(110) cubic TiWMoAl surface in F-43m, film thickness 4.4 Å by DFT-PBEsol -> density of states within about 0.2 eV of the Fermi energy 1.062 states/eV per atom
CaMgY2Au4 in R-3m, Ti substituting for Ca, 1 in 4 by DFT-r2SCAN -> ΔE_sub 1.02 eV